Computed values

- orthorhombic Sc3ZnAl3 (Imm2): DFT-r2SCAN states at the Fermi level per eV per atom of its element (Sc 3d) 1.01, states at the Fermi level per eV per atom of its element (Zn 3d) 0.017, states at the Fermi level per eV per atom of its element (Al 3p) 0.24